Computed values

Compound  Symmetry  System  Theory  Remark  Substitution energy [eV]
hexagonal BaRh₆Si₄  P6̄m2  Ga on the Si site (9-fold site), 1 in 12  optB88-vdW  doubtful: it includes the strain energy of another functional's geometry  0.86
hexagonal ordered VCl₁.₅Br₁.₅  P6̄2m  Mg on the vanadium site, 1 in 6  rev-vdW-DF2  -  -1.06
cubic NaAu₃TiTe₄  P4̄3m  Se on the Te site, 1 in 16  r2SCAN+D3(BJ)-ATM  -  -0.39
TbRh3B2  P6/mmm  C substituting for B, 1 in 12  PBEsol  -  1.84
NiAs-type PtSn  P63/mmc  Fe substituting for Pt, 1 in 16  PBEsol  -  1.49
orthorhombic V₃C₂  Cmcm  Fe on the vanadium site (4-fold site), 1 in 18  vdW-DF-cx  doubtful: it includes the strain energy of another functional's geometry  1.29
tetragonal YRh₃P  I4mm  Co on the Rh site (12-fold site), 1 in 15  PBEsol  -  0.64
tetragonal SrRuIrSi₂  I4̄m2  Pt on the Ru site, 1 in 5  PBEsol  -  -0.67
cubic TiPtCu₄  F4̄3m  Ta on the Ti site, 1 in 4  rev-vdW-DF2  doubtful: it includes the strain energy of another functional's geometry  0.58
hexagonal scandium monotelluride  P6₃/mmc  Cd on the Sc site, 1 in 16  PET-MAD-S 1.6 (machine-learned potential)  -  1.91
β-lutetium pyrosilicate  -  Ir on the Lu site, 1 in 6  BLYP  doubtful: it includes the strain energy of another functional's geometry  9.61
TiMnGe  Ima2  Hf substituting for Ti (11-fold site), 1 in 12  PET-OMat-S (machine-learned potential)  -  0.12
cubic Ti₂Rh₆B  Fm3̄m  Nb on the Ti site, 1 in 8  SevenNet-0 (machine-learned potential)  -  0.54
tetragonal iron(III) fluoride  I4₁/amd  Zn on the Fe site, 1 in 8  PBEsol  -  0.74
monoclinic potassium germyl  Pm  Sn on the Ge site, 1 in 6  PBEsol  -  0.35
Pb4S2SeTe  R-3m  Ga substituting for Pb (next to 3 S and 3 Se), 1 in 16  PBEsol  -  0.96
tetragonal BaCu₂O₂  I4₁/amd  Hg on the Cu site, 1 in 12  HSE06  -  1.80
rhombohedral Sc₄Cu₂GaAl  R3̄m  Si on the Al site, 1 in 4  BEEF-vdW  doubtful: it includes the strain energy of another functional's geometry  -0.68
monoclinic MgTi₅N₆  C2/m  Mo on the Ti site (site 3 of 3), 1 in 15  PET-OMAD-S (machine-learned potential)  -  2.93
tetragonal HfRh₄Zn₂Al  P4/mmm  Ge on the Al site, 1 in 4  HSE06  -  0.76
trigonal Ti₂Mo₂S₇Te  P3m1  Bi on the Ti site (3-fold site), 1 in 8  OFR2  doubtful: it includes the strain energy of another functional's geometry  4.31
NaAsS2  Cc  Cl substituting for S (4-fold site), 1 in 16  PBEsol  -  -0.02
rhombohedral Ni₃InC  R3̄m  N on the C site, 1 in 7  HSE06  doubtful: it includes the strain energy of another functional's geometry  -0.52
tetragonal bismuth oxytelluride  I4/mmm  Rh on the Bi site, 1 in 10  MACE-MPA-0 (machine-learned potential)  -  1.28